DFT results

Task: estimate the r2SCAN+rVV10 result for the band of the Si-O stretch of OH bonded to Si (mixed with the symmetric N-C stretch of CH3 bonded to N; one mode per cell) at the reacting site after the step O-H* + HfCp(NMe2)3 → O-Hf(NMe2)3* + CpH on SiO$_2$(101) (α-cristobalite, 4.9 single silanols/nm²) (1.6 nm² cell) (remark: such values missed their lab check in r2SCAN+rVV10; the product may have lower forms).
Answer: vibrational frequency in the harmonic approximation 980 cm-1 and harmonic freq. (deuterated, H → D) 976 cm-1

Q: What does PBEsol on HSE06 geometries give for a defect pair of an aluminum-for-hafnium substitution and a tantalum-for-hafnium substitution (Al$_{\mathrm{Hf}}$–Ta$_{\mathrm{Hf}}$) in ferroelectric orthorhombic HfO$_2$ (charge +1, spin 1/2, about C1 symmetry, nucleus: Hf with 7 O at 2.04 to 2.26 Å, 3.68 Å from the atom with the most spin) (remark: the electron may be partly the host's own)?
A: The Voronoi spin population of the atom is -0.001 electrons.